[r2SCAN meta-GGA] tetragonal Ba4SrSn5O15 (barium strontium tin oxide) (P4/mmm), (1 0 2) facet, outermost layer SnO2, subsurface BaO, SnO2, BaO, SnO2, BaO, SnO2 and BaO: work function = 5.03 eV
[r2SCAN+rVV10] HgGeSe (C2/m), (100) surface, ending in Ge over Se: work function = 4.32 eV
[r2SCAN meta-GGA] rhombohedral Ca3RuO6 (calcium ruthenium oxide) (R-3), (10-11) facet, outermost layer O, subsurface Ca: work function = 4.80 eV
[r2SCAN meta-GGA] tetragonal MgPt5Ge (magnesium platinum germanide) (P4/mmm), (1 0 0) facet, outermost layer MgPt2, subsurface Pt3Ge: work function = 4.55 eV
[r2SCAN meta-GGA] hexagonal YNi4B (yttrium nickel boride) (P6/mmm), (10-10) facet, outermost layer Y2Ni2, subsurface NiB: work function = 3.86 eV
[r2SCAN meta-GGA] tetragonal YB4 (yttrium tetraboride) (P4/mbm), (1 1 0) facet, outermost layer B, subsurface 2 B: work function = 4.83 eV [observed: YB4 (phase not stated): work function 3.2 eV (1530 to 1890 K, Richardson value, powder cathode on Ta after conditioning, thermionic emission)]
[r2SCAN meta-GGA] UCr6P4 (P-6m2), (10-10) surface, ending in Cr over 2 Cr: work function = 3.76 eV
[r2SCAN meta-GGA] cubic Y6Al2O (yttrium aluminum oxide) (Fm-3m), (1 1 1) facet, outermost layer Y3Al, subsurface Y3Al: work function = 3.37 eV